Computed values

We ran PBEsol on Cd2Zn2S3Se [Pmm2] and found that its calculated E_g^dir is 1.087 eV. We ran HSE06 on ScO2 (scandium dioxide) [Immm] and found that its calculated E_g^dir is 5.029 eV. We ran v2-sregTM on Sr2NI (strontium nitride iodide) [P63/mmc] (under an applied pressure of 0.5 GPa) and found that its calculated E_g^dir is 2.046 eV. When SnGe2SeTe2 [P3m1] is calculated with HSE06, the calculated E_g^dir is 0.779 eV and the orientationally averaged effective hole mass (harmonic average) is 0.171 m0. We ran HSE06 on CdSnGe2O6 [R3] (on the lattice of MgSnGe2O6) and found that its calculated E_g^dir is 2.986 eV. When YScIn2N4 [C2/m] is calculated with HSE06, the calculated E_g^dir is 3.138 eV. We ran DSH on In3GaP3As [Cm] (ε_biax = +1.2% in the (001) plane) and found that its calculated E_g^dir is 1.098 eV. We ran DD-RSH-CAM on InBN2 [P-4m2] and found that its calculated E_g^dir is 1.984 eV. We ran evGW@r2SCAN on Bi3SbO2Te4 [Cm] and found that its calculated E_g^dir is 1.363 eV. When Ca2BiBr [R-3m] is calculated with HSE06, the calculated E_g^dir is 1.154 eV. We ran r²SCAN on KLiCdSe2 [I-4m2] and found that its calculated E_g^dir is 1.963 eV. When AgAlS2 (silver aluminum sulfide) [R-3m] ((0001)-plane biaxial strain: +2%, cell clamped out of plane) is calculated with HSE06, the calculated E_g^dir is 3.337 eV. As measured, unstrained AgAlS2 (chalcopyrite, I-42d) has a band gap of 3.13 eV. We ran B3LYP on Ga3AlP2Sb2 [Cmm2] (under uniaxial strain of +1.5% in the [001] direction) and found that its calculated E_g^dir is 1.111 eV, its strain energy is 1.457 meV per atom and its uniaxial stress (tension positive) is 1.226 GPa. We ran SCAN0 on Mg2CdZnO4 [P-4m2] (under an applied pressure of 2 GPa) and found that its calculated E_g^dir is 3.904 eV. We ran rev-vdW-DF2 on Sr4Sb2O [I4mm] and found that its calculated E_g^dir is 1.055 eV. When ordered Mg0.75Hg0.25S [P-43m] (under an applied pressure of 4 GPa) is calculated with HSE06, the calculated E_g^dir is 3.201 eV.